First-principles data

With scalar-relativistic ωB97M-V, we obtain for an isolated neutral V–Cr atom pair (lowest state found, E(AB) − E(A) − E(B)) (remark: not checked against measurements) an interaction potential at an internuclear distance of 0.5 Å of 1029.1 eV, an interaction potential at an internuclear distance of 0.6 Å of 526.5 eV, an interaction potential at an internuclear distance of 0.7 Å of 277.6 eV, an interaction potential at an internuclear distance of 0.8 Å of 151.8 eV, an interaction potential at an internuclear distance of 0.9 Å of 85.59 eV and an interaction potential at an internuclear distance of 1 Å of 48.43 eV.
With PBEsol + Boltzmann transport, we obtain for hcp lead (remark: the phonons aren't converged; the lattice has imaginary phonons at 295 K in one or more functionals; the mean free path is too short for Boltzmann transport to be reliable) a ρa(295 K), phonon-limited of 15.3 μΩ-cm, a phonon-limited electrical resistivity along c at 295 K of 13.1 μΩ-cm and a phonon-limited electrical resistivity at 295 K, averaged over directions of 14.5 μΩ-cm.
With HSE06-D3(BJ)//r2SCAN+rVV10, we obtain for the etch step (*Ge)SiF3 + F(g) → *Ge• + SiF4(g) (F• breaking the last Si-Ge back bond, from the Si side; once the site has reacted with 2 F2; Ge in place of two of the site's Si neighbours) on Si(100)-(2×1) slab fully F-capped at the dimers, one F per dimer atom (surface unit cell of 1.18 nm²) (remark: this method missed its lab check on barriers; no saddle was found; other bonds change too; semilocal DFT tends to lower or remove radicals' barriers) an overall barrier including desorption (largest rise from any state to a later one) of 0.43 eV.
With r2SCAN+rVV10, we obtain for the etch step Cl2(g) → Cl (on 1 As) + Cl (on 1 Ga) (Cl2 breaking its Cl-Cl bond) on bare GaAs(110) surface (surface unit cell of 1.35 nm²) a Cl–Cl distance at the saddle point, bond broken by the reaction of 2.41 angstrom and a minimum possible magnitude of the TS imaginary frequency of 62 cm^-1.
Calculations on the reaction toluidine → C7H8N* + H* (by N-H scission; toluidine = p-toluidine) on pristine Mo(110) (1.12 nm² surface unit cell) with optB88-vdW//r2SCAN+rVV10 (remark: r2SCAN+rVV10 missed its lab check on barriers) yield an activation energy from the adsorbed state of 0.90 eV and a transition-state energy referenced to the reactants at infinite separation of -2.12 eV.
With r2SCAN meta-GGA, we obtain for a near-interface Si dangling bond with two Si and one Ge back-bonds in the HfO₂/SiO₂/Si-strained Si₀.₇₅Ge₀.₂₅(001) stack (0.4 Å into the Si0.75Ge0.25 from interface 1, the upper (001) face of Si0.75Ge0.25 against SiO2, total charge 0, reaction: among the atoms of Si• + HF, a step that breaks Ge-Si, Hf-F and O-H and forms Si-F and Si-H) (remark: one path at one site in one model; a more direct path may be much lower; only H's modes are counted; not checked against measurements) a ΔE_ZPE‡ (forward, H) of -0.191 eV, a ZPE correction to the forward barrier (D) of -0.135 eV, a ZPE correction to the reverse activation energy (H) of -0.093 eV, a zero-point contribution to the barrier of the back reaction with deuterium of -0.066 eV, a reaction ZPE change, products minus reactants, with ¹H of -0.097 eV and a zero-point vibrational energy (ZPVE) correction to the energy of reaction, deuterium case of -0.069 eV.
Calculations on the VO(CH₃)Cl₂···Al(CH₃)₂Cl product complex formed by gas-phase ligand exchange between VOCl₃ and Al(CH₃)₃ (calculated as a singlet) with ωB97X-D3(BJ) yield a S_rel (298 K, 1 bar, separated reactants as zero) of -159.7 J/(mol K), a d(O–Al) of the additional bond between the reactants of 2.01 angstrom, a MBO of the extra O–Al bond between the two reactants of 0.38 and a sum of Hirshfeld charges on the atoms of the first reactant of -0.12 e.
With HSE06 on r2SCAN geometries, we obtain for a Ga atom (bonded to 4 O; 3.22 Å from the defect) at an O vacancy holding one H (charge +1; as H on metal; the missing O was bonded to 2 In and 1 Zn; nearest metals In at 1.9 Å, In at 2.2 Å, Zn at 3.0 Å, Ga at 3.2 Å and In at 3.7 Å) in non-crystalline In–Ga–Zn oxide with [In]:[Ga]:[Zn] = 3:1:1 (remark: such values missed their lab check; a learned potential made the glass; includes a lasting rearrangement of the glass) a NQCC C_Q for Ga-71 of -19.5 MHz.
With DFT (PBEsol), we obtain for wurtzite AlN alloyed with Zn and Zr at 8.33% and 8.33% of the cation sites, respectively ((0001)-oriented film at +1% biaxial strain, single Al₄₀Zn₄Zr₄N₄₈ special quasirandom structure) (remark: the same calculation in r2SCAN+rVV10 missed its lab check) an electromechanical coupling coefficient k_t² of 12.5 %.
Calculations on gaseous IrH(PF3) (name: hydrido(trifluorophosphine)iridium) with ωB97X-D3(BJ) yield a Hirshfeld charge q(Ir) of -0.03 e, a Hirshfeld charge q(H) of -0.02 e and a Hirshfeld charge q(PF₃) of 0.05 e.
With r2SCAN+SOC, we obtain for C15 YIr2 (Fd-3m) (r2SCAN structure) a ρλ at constant λ of 29.4 ×10⁻¹⁶ Ω m².
With LAK on r2SCAN geometries, we obtain for a Zn atom (neighbours O at 1.90, 1.98 and 2.00 Å; nearest metal Zn at 2.80 Å; 1.91 Å from the defect) at an O vacancy (charge +1; the missing O was bonded to 1 In and 2 Zn; nearest metals Zn at 1.7 Å, Zn at 1.9 Å, In at 2.4 Å, In at 3.4 Å and Zn at 3.6 Å) in amorphous indium zinc oxide with an atomic In:Zn ratio of 1:1 (remark: a learned potential made the glass; it may ionize in a larger cell; this form is never the stable one in HSE06) a s contribution to the local spin moment in the PAW sphere of 0.036 electrons, a p-electron spin moment of the atom within its PAW sphere of 0.045 electrons and a d spin density integrated over the atom's PAW sphere of 0.009 electrons.